Computed values

Compound; Space group; Functional; Result
tetragonal LiZr2NbIn2; P4/mmm; PBEsol; "density 7.05 g/cm³; states at Fermi level 0.78 per eV per atom"
HgHfF6; R-3; r2SCAN, of the electrons alone, at long wavelengths; "refractive index 1.549; birefringence 0.040"
rhombohedral Li2Th(CN2)3; R32; PBEsol; theoretical least direct gap 3.46 eV
monoclinic HfGeAs2Te6; Cm; r2SCAN+rVV10; formation energy -0.29 eV/atom